Q: What does r²SCAN give for an O vacancy with added NH near the a-HfO2/a-In2O3 interface (5.4 Å from interface 1 on the amorphous HfO2 side) (remark: one site in one model; a metastable level in HSE06; the passivant doesn't stay bonded at the defect; the defect moves or rebonds away from this site; a nearby site is lower; a lower state of another sort isn't counted; includes a wider rearrangement of the stack; its depth differs with its charge; the same calculation in HSE06 missed its lab check)?
A: The thermodynamic charge-state transition energy (+3/+2) measured from the valence band top of amorphous In2O3 is 0.56 eV.